Calculated properties

- HfGeO4 in Cmmm, (100) surface, 9.8 Å film: CHGNet 0.3.0+D3(BJ) (machine-learned potential) surface energy σ 1.13 J/m^2
- lanthanum manganese germanide LaMn2Ge2 in I4/mmm, no. 139, (1 0 1) slab, slab thickness = 11.3 Å: MACE-MPA-0 (machine-learned potential) surface energy σ 1.22 J/m^2